Simulation summary

We ran r2SCAN on rhombohedral NiVF6 (R-3, no. 148) (remark: not the ground state; doubtful: the run may have ended in a false, metastable or unconverged electronic or spin state) and found that its lowest zone-center optical phonon frequency (negative if imaginary) is -908.4 cm⁻¹.
When monoclinic CaGaAlSe2S2 (P2_1, no. 4) (+0.8% biaxial strain in the (010) plane) is calculated with r2SCAN, the strain energy per atom is 1.100 meV/atom and the average in-plane stress (σ_xx + σ_yy)/2 (tensile > 0) is 0.890 GPa.
When orthorhombic InGa2AlAs4 (Pmm2, no. 25) (+2.4% biaxial strain in the (100) plane, other dimensions held) is calculated with SOGGA (remark: without LO-TO splitting), the ω_max(Γ) is 351 cm⁻¹.
When tetragonal Au2ZnSiTe4 (I-4, no. 82) is calculated with LC-ωPBE, the calculated E_g (direct) is 5.288 eV.
In the lab, unstrained Cu0.4Zn0.6 (alloy, γ, I-43m) shows a resistivity of 12 μΩ cm (298 K, approximate, read from composition curve). We ran PBEsol on trigonal Cu2Zn3 (P-3m1, no. 164) (on the lattice of Cu2Al3) and found that its ρ(300 K) is 10 μΩ cm.
We ran DD-r2SCANH on CdZnSeTe (I212121) (at 2 GPa) and found that its calculated E_g (direct) is 1.962 eV.
When ZrIrZnIn (F-43m) (+1% uniaxial strain along [110]) is calculated with MS-B86bl, the calculated band-gap energy is 0.0 eV.
When orthorhombic RuCuAl (Fmmm, no. 69) is calculated with HSE06, the calculated band-gap energy is 0.0 eV.
When hexagonal In2TaAlB8 (P6/mmm, no. 191) is calculated with HSE06, the lowest zone-center optical phonon frequency (negative if imaginary) is -57.86 cm⁻¹.
We ran PET-OMat-S (machine-learned potential) on orthorhombic barium hafnium sulfide (Cmmm, no. 65) and found that its E_form is -1.8 eV per atom.
When monoclinic HfTiSe4 (P2/m, no. 10) (-1% biaxial strain in the (100) plane) is calculated with r2SCAN+D3(BJ), the calculated band-gap energy is 0.0 eV.
When BaTiAs2O8 (C2/m) is calculated with HSE06, the E_form is -2.2 eV per atom.
When tetragonal Ti2FeCoAl8 (I4/mmm, no. 139) is calculated with PBEsol, the calculated density is 4.169 g/cc, the average nearest-neighbor distance is 2.600 angstrom, the unit-cell parameter a is 4.223 angstrom, the c lattice constant is 19.04 angstrom and the average nearest-neighbor distance at the 8-coordinate Ti site is 2.747 angstrom.
When ZrTaO4F (P2221) is calculated with TM, the volume is 13 Å³ per atom.
We ran PBEsol on triclinic CuC2N2Se2 (P-1, no. 2) and found that its net spin moment is 0.1 μB per atom.
When Mg2PtAuGa (C2/c) is calculated with HSEsol, the volume is 18 Å³ per atom.
We ran r2SCAN on monoclinic In6Al2N5As3 (Cm, no. 8) and found that its electronic DOS in a window of about ±0.4 eV centered on the Fermi energy is 0.081 states/eV per atom.
When tetragonal SrHg2Ga2 (I4/mmm, no. 139) is calculated with r2SCAN+rVV10, the volume is 24 Å³ per atom.
We ran r2SCAN+D4 on tetragonal AlInO2 (I4mm, no. 107) and found that its calculated band-gap energy is 3.0 eV.
When orthorhombic Mn2FePd (Pmm2, no. 25) (at 4 GPa) is calculated with r2SCAN+rVV10, the spin polarisation near the Fermi level is -50.47 % and the highest spin moment of any atom is 3.904 μB.
We ran PBEsol on hexagonal titanium arsenide (P6_3/mmc, no. 194) (+3% uniaxial strain along [11-20]) and found that its electronic DOS in a window of about ±0.2 eV centered on the Fermi energy is 0.443 states/eV per atom, its strain energy per atom is 6.699 meV/atom and its uniaxial stress (tension positive) is 4.226 GPa.
When trigonal Co2AlGe2 (P-3m1, no. 164) is calculated with r2SCAN, the calculated density is 7.285 g/cc, the average nearest-neighbor distance is 2.375 angstrom, the unit-cell parameter a is 4.021 angstrom, the c lattice constant is 4.723 angstrom and the average nearest-neighbor distance at the 6-coordinate Al site is 2.437 angstrom.
When tetragonal Ti2Pt2SiGe (P-4m2, no. 115) is calculated with HSE06 (remark: doubtful: it includes the strain energy of another functional's geometry), the enthalpy of mixing ΔH_mix from the F-43m end members TiPtGe and TiPtSi is -0.551 meV/atom.
We ran LDA (VWN) on cubic VCoGe (F-43m, no. 216) (remark: doubtful) and found that its hole effective mass (harmonic mean over directions) is 0.760 m0.
We ran optB88-vdW on tetragonal Zr3FeRh2 (P4/mmm, no. 123) (remark: doubtful: it includes the strain energy of another functional's geometry) and found that its E_form is -0.6 eV per atom.
We ran r2SCAN on orthorhombic GaAl2B2Sb5 (Imm2, no. 44) and found that its lowest zone-center optical phonon frequency (negative if imaginary) is 49.93 cm⁻¹, its orientation-averaged phonon thermal conductivity at 300 K is 22.27 W m-1 K-1 and its isotropic average of the lattice thermal conductivity tensor at 300 K in the absence of isotopic disorder is 23.27 W m-1 K-1.
When trigonal Co2Al2Ge (P-3m1, no. 164) is calculated with HSE06, the single-crystal elastic constant C33 is 314.0 GPa, the single-crystal elastic constant C44 is 106.3 GPa, the Poisson's ratio (Hill) is 0.255, the polycrystalline longitudinal elastic wave velocity v_l is 6.984 km/s, the polycrystalline shear wave velocity is 4.005 km/s and the Θ_D (elastic) is 562.8 K.
We ran PBEsol on CdZn3Se4 (Pm) (remark: doubtful) and found that its total (electronic + ionic) dielectric constant is 10.
When trigonal SnSi3 (P-3m1, no. 164) (+4.5% uniaxial strain along [0001], other dimensions held) is calculated with MS0, the calculated band-gap energy is 0.3 eV.
We ran HSEsol on MgZnGe2As4 (I-4) and found that its m_e* is 0.08 m0.
We ran optB88-vdW on rhombohedral LiZnSH (R-3m, no. 166) and found that its calculated band-gap energy is 2.9 eV.
We ran HSE12 on trigonal SrPbCu2As2 (P-3m1, no. 164) and found that its arithmetic mean of the Voigt and Reuss shear moduli is 38.14 GPa, its modulus of elasticity (Hill average) is 95.51 GPa, its single-crystal elastic constant C11 is 133.5 GPa, its single-crystal elastic constant C12 is 40.89 GPa, its single-crystal elastic constant C13 is 39.24 GPa and its single-crystal elastic constant C33 is 85.26 GPa.